First-principles data

Task: estimate the PBE+D3(BJ) result for Ga on the Sn site (site 2 of 2) in zirconium titanium tin sulfide ZrTiSn₂S₈ in P3m1, trigonal (substituted fraction x = 1/6) (remark: doubtful: the moment doesn't fit the electron count, so bands are partly filled on this k-mesh).
Answer: theoretical E_LUMO − E_HOMO 0.000 eV

Task: estimate the PET-OMat-S (machine-learned potential) result for rock-salt LiCl in Fm-3m.
Answer: E_f -2.0 eV atom⁻¹
Experiment gives it a formation enthalpy of -405 kJ/mol, or -2.1 eV/atom (298 K).

Task: estimate the PBE+D3(BJ) result for a two-dimensional crystal of GeCr₂SiTe₆ in R3, rhombohedral (3L).
Answer: magnetic moment per atom 0.6 μB/atom

Task: estimate the DFT (PBEsol) result for thortveitite-type Cd₂As₂O₇(1 1 0) surface (10.9 Å thick film).
Answer: theoretical band gap E_g 1.9 eV

Task: estimate the optB86b-vdW result for neutral antisite Ge on the Si sublattice in SnGe₄Si in P3m1, trigonal (24-atom supercell).
Answer: DOS near E_F (about ±0.4 eV) 0.079 states/eV per atom

Task: estimate the DFT-LDA result for a two-dimensional crystal of Hf₃ZrS₄Se₄ in Pm, monoclinic (layer number N = 1).
Answer: valence band maximum below the vacuum level 6.0 eV

Q: What does MACE-MPA-0 (machine-learned potential) give for a neutral missing Lu atom in lutetium aluminum oxide LuAl₃O₆ in R3, rhombohedral (40 atoms per supercell, pure elements as reference)?
A: The energy of formation is 11.4 eV.

Q: What does PBE0 give for BiSb₃STe₅ in Cm, monoclinic?
A: The theoretical band gap E_g is 0.8 eV.

Q: What does MACE-MPA-0 (machine-learned potential) give for a neutral missing Al atom (next to 8 Al and 4 Ti) in intermetallic TiTaAl₆ in P4/mmm, tetragonal (32 atoms per supercell, pure elements as reference)?
A: The energy of formation is 2.2 eV.

Task: estimate the PET-OMAD-S (machine-learned potential) result for Ti3C2N in Immm.
Answer: bulk modulus 259 GPa

Q: What does DFT (PBEsol) give for face-centered cubic Zr(1 1 1) surface (12.9 Å thick film)?
A: The DOS near E_F (about ±0.2 eV) is 1.401 states/eV per atom.

Task: estimate the DFT (PBE) result for Ga₅As₂Sb₃(112̄0) surface in R3m, rhombohedral (6.4 Å thick film).
Answer: mean distance to the closest neighbouring atom 2.582 angstrom, z_max − z_min of the slab's atomic positions 4.976 angstrom and smallest interatomic separation 2.462 angstrom